Calculated properties

| formula | symmetry | functional | E_form [eV per atom] |
|---|---|---|---|
| BaHgSn | P63/mmc | DFT (r2SCAN) | -0.70 |
| WN2H2 | P-3m1, No. 164 | rev-vdW-DF2 | -0.29 |
| CuZnO2 | P4_2/mmc, No. 131 | r2SCAN+U | -1.22 |
| Os2Ir3Ga2Al7 | P-4n2, No. 118 | DFT (r2SCAN) | -0.66 |